Simulation summary

| Crystal | Symmetry | System | Theory | Calculated energy band gap [eV] | experimental value |
|---|---|---|---|---|---|
| RhSn$_{2}$ | Cmce, no. 64 | +1% uniaxial strain along [100] | PBEsol+DMFT | 0.0 | unstrained RhSn2 (C16, I4/mcm): band gap 0 eV (a metal, no gap) |